At the r2SCAN + SOC level, n-type carriers in CdSiN2 (Pna2_1) shows a Seebeck coefficient at 600 K (doping 1e+18 per cm³) of -442 μV/K, a Seebeck coefficient at 600 K (doping 1e+19 per cm³) of -249 μV/K and a Seebeck coefficient at 600 K (doping 1e+20 per cm³) of -92 μV/K.
According to r2SCAN + SOC, n-type carriers in Sr3In4Pb (Cmcm) (remark: The undoped crystal's own electrons and holes change the coefficient by 10 μV/K or more up to 10²¹ per cm³ at 300 K, up to 10²¹ at 600 K and up to 10²¹ at 900 K, and the second set's often at heavier doping and lower temperature too. Those values, of which some even have their sign reversed, hang on the overlap, and on giving electrons and holes the same relaxation time. r2SCAN can close a real gap. HSE06 gives these bands no gap) has a Seebeck coefficient at 600 K (doping 1e+18 per cm³) of 3 μV/K, a Seebeck coefficient at 600 K (doping 1e+19 per cm³) of 3 μV/K, a Seebeck coefficient at 600 K (doping 1e+20 per cm³) of 1 μV/K and a Seebeck coefficient at 600 K (doping 1e+21 per cm³) of -18 μV/K.